DFT results

formula  system  method  result
gas-phase abstraction Cu(P(CH3)3)(acac) + OH → Cu(P(CH2)(CH3)2)(acac) + H2O  acac: acetylacetonate  ωB97M-V//ωB97X-D3(BJ)  ratio of the Eckart tunneling-corrected to the uncorrected rate constant for the highest TS at 100 °C 1; ratio of the Eckart tunneling-corrected to the uncorrected rate constant for the highest TS at 200 °C 1; ratio of the Eckart tunneling-corrected to the uncorrected rate constant for the highest TS at 300 °C 1; ratio of the Eckart tunneling-corrected to the uncorrected rate constant for the highest TS at 400 °C 1
the gas-phase protolysis SiF4 + CH3SH → SiF3SCH3 + HF  -  ωB97M-V//ωB97X-D3(BJ)  ratio of the Eckart tunneling-corrected to the uncorrected rate constant for the highest TS at 100 °C 1.8; ratio of the Eckart tunneling-corrected to the uncorrected rate constant for the highest TS at 200 °C 1.4; ratio of the Eckart tunneling-corrected to the uncorrected rate constant for the highest TS at 300 °C 1.3; ratio of the Eckart tunneling-corrected to the uncorrected rate constant for the highest TS at 400 °C 1.2
gas-phase ligand-exchange reaction Si(CH2CH3)2(CH3)2 + Zn(C2H5)2 → Si(CH2CH3)3(CH3) + Zn(C2H5)(CH3)  -  ωB97M-V//ωB97X-D3(BJ)  ratio of the Eckart tunneling-corrected to the uncorrected rate constant for the highest TS at 100 °C 1; ratio of the Eckart tunneling-corrected to the uncorrected rate constant for the highest TS at 200 °C 1; ratio of the Eckart tunneling-corrected to the uncorrected rate constant for the highest TS at 300 °C 1; ratio of the Eckart tunneling-corrected to the uncorrected rate constant for the highest TS at 400 °C 1
gas-phase ligand-exchange reaction Sn(CH3)3Cl + Al(CH3)3 → Sn(CH3)4 + Al(CH3)2Cl  -  ωB97M-V//ωB97X-D3(BJ)  ratio of the Eckart tunneling-corrected to the uncorrected rate constant for the highest TS at 100 °C 1; ratio of the Eckart tunneling-corrected to the uncorrected rate constant for the highest TS at 200 °C 1; ratio of the Eckart tunneling-corrected to the uncorrected rate constant for the highest TS at 300 °C 1; ratio of the Eckart tunneling-corrected to the uncorrected rate constant for the highest TS at 400 °C 1
gas-phase protolysis Ni(CH2CHCH2)Cp + CH3CH2OH → Ni(CH2CHCH2)(CH3CH2O) + CpH  -  ωB97M-V//ωB97X-D3(BJ)  ratio of the Eckart tunneling-corrected to the uncorrected rate constant for the highest TS at 100 °C 1; ratio of the Eckart tunneling-corrected to the uncorrected rate constant for the highest TS at 200 °C 1; ratio of the Eckart tunneling-corrected to the uncorrected rate constant for the highest TS at 300 °C 1; ratio of the Eckart tunneling-corrected to the uncorrected rate constant for the highest TS at 400 °C 1
gas-phase protolysis Ni(CH2CHCH2)Cp + HBr → NiCpBr + CH3CHCH2  -  ωB97M-V//ωB97X-D3(BJ)  tunneling factor κ from the Eckart model at 100 °C for the triplet pathway's highest transition state 1; tunneling factor κ from the Eckart model at 200 °C for the triplet pathway's highest transition state 1; tunneling factor κ from the Eckart model at 300 °C for the triplet pathway's highest transition state 1; tunneling factor κ from the Eckart model at 400 °C for the triplet pathway's highest transition state 1